DFT results

Ir2Co2PtAl5 (C2/m), neutral Pt-on-Ir antisite, 30-atom cell by HSEsol => density of states within about 0.4 eV of the Fermi energy 0.216 states/eV per atom
Al4CuAg3La2 (C222) by r²SCAN => density of states within about 0.4 eV of the Fermi energy 0.561 states/eV per atom
IrNb (Pmma), Ta substituting for Nb (site 1 of 2), 1 out of 12 by HSE06 => density of states within about 0.4 eV of the Fermi energy 0.675 states/eV per atom
Zn5PtLa6 (C2/m) by PBEsol => density of states within about 0.4 eV of the Fermi energy 0.862 states/eV per atom
V5Ba5O14 (P-3m1), S substituting for vanadium (site 2 of 3), 1 out of 5 by r²SCAN (remark: doubtful) => density of states within about 0.4 eV of the Fermi energy 0.144 states/eV per atom, spin polarization around the Fermi energy 97.02 %, total spin magnetic moment of the cell 6 Bohr magnetons
TiHfBr6 (P-31m) by PBEsol+SOC => density of states within about 0.4 eV of the Fermi energy 0.526 states/eV per atom, largest orbital moment magnitude on any atom 0.022 Bohr magnetons
Hf3Ru4Al (R-3m), neutral Ru vacancy (8-fold site), 32-atom cell by PBEsol => density of states within about 0.4 eV of the Fermi energy 0.396 states/eV per atom
B2 ScZn (Pm-3m), Ga substituting for Zn, 1 in 16 by HSE06 => density of states within about 0.4 eV of the Fermi energy 0.562 states/eV per atom
CoMn3 (Fm-3m) by r²SCAN (remark: doubtful) => density of states within about 0.4 eV of the Fermi energy 0.739 states/eV per atom, spin polarization around the Fermi energy 36.47 %, maximum local spin moment 3.225 Bohr magnetons
Ba4AsSe2 (Cmcm) by HSE06 => density of states within about 0.4 eV of the Fermi energy 0.510 states/eV per atom
Cr3Ge (Pm-3n), Mn substituting for Ge, 1 out of 8 by LDA => density of states within about 0.4 eV of the Fermi energy 0.832 states/eV per atom, spin polarization around the Fermi energy 0.52 %, maximum local spin moment 0.408 Bohr magnetons
AlNb4SiC2 (P-6m2), As substituting for Si, 1 out of 4 by HSE06 => density of states within about 0.4 eV of the Fermi energy 0.260 states/eV per atom
Rh14FeCr (P4/mmm) by PBEsol => density of states within about 0.4 eV of the Fermi energy 1.241 states/eV per atom, spin polarization around the Fermi energy 7.52 %, maximum local spin moment 2.794 Bohr magnetons
Al3Sc2Si2 (C2/m) by r²SCAN => density of states within about 0.4 eV of the Fermi energy 0.291 states/eV per atom, shear modulus (VRH average) 77.86 GPa, Hill-averaged Young's modulus 186.2 GPa, Poisson's ratio from the Hill-averaged bulk and shear moduli 0.196, aggregate compressional wave velocity VP 8.042 km/s, isotropic aggregate VS 4.945 km/s
Y4FeZn3 (P4/mmm), neutral Zn-on-Fe antisite, 32-atom cell by r2SCAN+rVV10 => density of states within about 0.4 eV of the Fermi energy 0.782 states/eV per atom, spin polarization around the Fermi energy -13.66 %, maximum local spin moment 2.714 Bohr magnetons
Ga5Al3Co4 (P-43m) by r²SCAN => density of states within about 0.4 eV of the Fermi energy 0.595 states/eV per atom